According to BEEF-vdW, the (11-20) surface of RuCo3Cu (R3m) (7.6 Å film) (remark: doubtful: it includes the strain energy of another functional's geometry) has a surface formation energy of 2.19 J/m2. At the HSE06 level, a (001)-oriented Ag2IrZn8 surface (Immm) (17.0 Å film) (remark: doubtful: it includes the strain energy of another functional's geometry) shows a surface formation energy of 0.93 J/m2. According to r²SCAN, the (110) surface of Co4ZnAl5 (P4/mmm) (4.0 Å film) has a surface formation energy of 2.10 J/m2. At the PBEsol level, a (10-10)-oriented AlNiYb surface (P-62m) (11.4 Å film) shows a surface formation energy of 1.45 J/m2. At the PET-OMAD-S (machine-learned potential) level, a (100)-oriented CdSTe2Zn2 surface (Imm2) (12.6 Å film) shows a surface formation energy of 0.25 J/m2. According to LDA, a (11-20)-oriented Al2In surface (P-3m1) (7.5 Å film) has a surface formation energy of 0.62 J/m2. At the PBEsol level, a (10-10)-oriented GaMgSc surface (P-62m) (18.1 Å film) shows a surface formation energy of 1.49 J/m2. According to r²SCAN, a (001)-oriented Al3Mo5 surface (I4/mcm) (4.4 Å film) has a surface formation energy of 2.30 J/m2. At the r²SCAN level, a (100)-oriented anti-ThCr2Si2-type BiGd2O2 surface (7.7 Å film) shows a surface formation energy of 1.01 J/m2. At the SCAN+rVV10 level, a (001)-oriented MoO6Ta2 surface (P4_2/mnm) (4.3 Å film) (remark: doubtful: it includes the strain energy of another functional's geometry) shows a surface formation energy of 2.43 J/m2. At the LDA level, a (001)-oriented Mo4V surface (C2/m) (10.7 Å film) (remark: doubtful: it includes the strain energy of another functional's geometry) shows a surface formation energy of 3.53 J/m2. According to MACE-MPA-0 (machine-learned potential), a (11-20)-oriented C3CrMoW surface (P3m1) (4.3 Å film) has a surface formation energy of 3.11 J/m2. According to PBEsol, a (101)-oriented Al4V2Y surface (I4/mmm) (8.2 Å film) has a surface formation energy of 1.86 J/m2. According to EAM (force field), the (100) surface of W5Mo4 (I4/mmm) (14.1 Å film) has a surface formation energy of 2.88 J/m2. At the PBEsol level, a (100)-oriented CoNi2Pt3 surface (C2/m) (19.4 Å film) shows a surface formation energy of 1.93 J/m2. At the PET-OMat-S (machine-learned potential) level, the (11-20) surface of AlB2-type CrB2 (P6/mmm) (7.4 Å film) shows a surface formation energy of 2.59 J/m2. At the vdW-DF2 level, a (110)-oriented O4TiV surface (Pmma) (7.9 Å film) (remark: doubtful: it includes the strain energy of another functional's geometry) shows a surface formation energy of 1.06 J/m2. According to PBEsol, a (110)-oriented AgAl2Ni surface (P4/mmm) (12.3 Å film) has a surface formation energy of 1.36 J/m2. At the MACE-MPA-0 (machine-learned potential) level, a (11-20)-oriented P2SrZn2 surface (P-3m1) (6.1 Å film) shows a surface formation energy of 0.72 J/m2. According to AM05, a (11-20)-oriented double perovskite CoFeLa2O6 surface (R-3) (8.2 Å film) (remark: doubtful: it includes the strain energy of another functional's geometry) has a surface formation energy of 1.20 J/m2. According to PBEsol, a (100)-oriented GeHfV surface (P4/nmm) (11.0 Å film) has a surface formation energy of 2.64 J/m2. According to PET-MAD-S 1.6+D3(BJ) (machine-learned potential), a (100)-oriented ordered In0.4Ga0.6As0.8Sb0.2 surface (I-4m2) (6.3 Å film) has a surface formation energy of 0.74 J/m2. According to PBEsol, a (100)-oriented Mg2MnSe3 surface (Imm2) (4.2 Å film) (remark: not the ground state) has a surface formation energy of 0.43 J/m2. According to OFR2, a (001)-oriented ordered Mg0.8Zn0.2In surface (P-1) (13.5 Å film) (remark: doubtful: it includes the strain energy of another functional's geometry) has a surface formation energy of 0.64 J/m2.